Computed values

[SevenNet-l3i5 (machine-learned potential)] AlGe2Sb (space group I-42d): lowest optical phonon at the zone centre (negative if imaginary) = 56.14 cm⁻¹
[GGA-PBEsol] Ca3Zn3BiP2H3 (space group No. 146) (remark: without LO-TO splitting): highest zone-center phonon frequency = 1298 cm⁻¹
[GGA-PBEsol] ordered AuCd0.5Zn0.5 (space group No. 123) (remark: doubtful): mean Fermi velocity = 12.37 10⁵ m/s
[PET-MAD-S 1.6 (machine-learned potential)] Rb2KAt3 (space group No. 164) (remark: without LO-TO splitting): highest zone-center phonon frequency = 105 cm⁻¹
[LDA] NbIrCuAl (space group No. 216): density of states within about 0.2 eV of the Fermi level = 0.255 states/eV per atom, mean Fermi velocity = 1.833 10⁵ m/s
[DSH] oxide argyrodite Li6PO5Br: calculated smallest direct gap = 9.006 eV
[N12-SX] InGaO3 (space group Pcca), on the lattice of BiGaO3: calculated band gap = 2.56 eV [experiment: unstrained InGaO3 (β-Ga2O3 type, C2/m): band gap 3.3 eV (approximate)]
[r²SCAN] K4SeSO6 (space group No. 156), under biaxial strain of -3% in the (0001) plane: static dielectric constant = 7.2
[LDA] Pb4SSe2Te (space group P4/mmm) (remark: without LO-TO splitting): highest zone-center phonon frequency = 184 cm⁻¹
[MACE-MPA-0 (machine-learned potential)] HfAu3 (space group No. 166): volume = 18.7 Å³ per atom
[r²SCAN] CuAl3As2Se2 (space group No. 115): lattice constant a = 3.973 Å, lattice constant c = 11.26 Å, density = 4.223 g/cm³, mean distance to the nearest neighbour = 2.431 Å
[GGA-PBEsol] ZnGa2SiN4 (space group No. 121): calculated smallest direct gap = 2.503 eV